Computed values

| Compound | Space group | Case | Functional | Remark | Result |
|---|---|---|---|---|---|
| K4FeTe3 | P1 | - | HSE06 | the magnetic order is undecided | maximum local magnetic moment 3.49 Bohr magnetons; μ_0M 0.08 T; energy of the lowest non-ferromagnetic order relative to the ferromagnetic state -35 meV per magnetic atom |
| orthorhombic BaSrCu2S3 | Pmmm | - | r2SCAN | - | ρ_calc 4.90 g cm⁻³; energy above the convex hull of competing phases 56 meV atom⁻¹; cohesive energy E_c 4.38 eV/atom |
| monoclinic In2SiS5 | P2_1/c | - | r2SCAN+rVV10 | - | formation energy from the elements -0.70 eV/atom |
| FeGeF7 | P21/c | - | r2SCAN+U+rVV10 | - | maximum local magnetic moment 4.07 Bohr magnetons; μ_0M 0.00 T; energy of the lowest non-ferromagnetic order relative to the ferromagnetic state -91 meV per magnetic atom |
| monoclinic La2PtO5 | P2_1/c | - | r2SCAN | - | average volume per atom 14.5 Å³/atom |
| triclinic Au2HfO5 | P1 | - | r2SCAN | - | ρ_calc 9.96 g cm⁻³; energy above the convex hull of competing phases 33 meV atom⁻¹; cohesive energy E_c 4.91 eV/atom |
| tetragonal Fe2Co4GaSi | P4/mmm | - | r2SCAN | - | ρ_calc 8.28 g cm⁻³; energy above the convex hull of competing phases -6 meV atom⁻¹; cohesive energy E_c 4.82 eV/atom; D(E_F) 0.17 per eV per atom |
| orthorhombic Be2TeSe | Pmn2_1 | - | r2SCAN+rVV10 | - | formation energy from the elements -0.67 eV/atom |
| tetragonal Sc2RhIr11Sn2B2 | P4mm | - | r2SCAN | - | ρ_calc 16.42 g cm⁻³; cohesive energy E_c 6.67 eV/atom; D(E_F) 0.373 per eV per atom |
| cubic KTlGe2Te3 | P2_13 | - | r2SCAN+rVV10 | - | ρ_calc 5.59 g cm⁻³; energy above the convex hull of competing phases 100 meV atom⁻¹; cohesive energy E_c 3.02 eV/atom |
| La2NI3 | Cmme | - | vdW-DF-cx | - | average volume per atom 33.7 Å³/atom |
| cubic Y8CoRhPd6Sb8 | F-43m | - | r2SCAN+rVV10 | - | total magnetic moment per atom 0.07 μ_B/atom |
| tetragonal LiGaAl2As2Se2 | P-4m2 | carriers: holes | full matrix elements in PBEsol, on HSE06's bands | - | full-matrix-element hole mobility 80 cm²/(V s) |
| tetragonal SrInAlO4 | I4mm | - | r2SCAN | - | total magnetic moment per atom 0.00 μ_B/atom |
| monoclinic Ca3ScAlSb4 | C2/m | - | r2SCAN | - | ρ_calc 4.32 g cm⁻³; energy above the convex hull of competing phases 56 meV atom⁻¹; cohesive energy E_c 3.66 eV/atom |
| zabuyelite (dilithium carbonate) | - | - | HSE06 | - | total magnetic moment per atom 0.00 μ_B/atom |